DFT (r2SCAN) predicts that Hf2 Ru1 Zr1 (#99) (keeping the ZrTa<sub>2</sub>Ru lattice) has an in-plane ρ<sub>0</sub> × λ (⊥ c) of 7.359 10⁻¹⁶ Ω m² and a ρ × λ parallel to the c axis of 12.07 10⁻¹⁶ Ω m². DFT (LDA) gives O6 Ra2 W1 Zn1 (#225) a hole effective mass m<sub>h</sub>* harmonically averaged over directions of 0.898 mₑ, a shear modulus (VRH average) of 55.43 GPa, a Young's modulus (Voigt–Reuss–Hill average) of 148.0 GPa, a C11 of 184.2 GPa and a C12 of 132.4 GPa.